Simulation summary

We ran HSE06 on orthorhombic Al3 As1 N1 P1 (Imm2) and found that its computed largest spacing between adjacent energy levels near the Fermi level is 1.201 eV and its computed HOMO-LUMO energy gap ΔE<sub>HL</sub> is 1.201 eV.
When In<sub>Si</sub> in hexagonal Ge3 Si1 (P-6m2) (1 out of 8) is calculated with PBEsol, the substitution energy is 0.71 eV.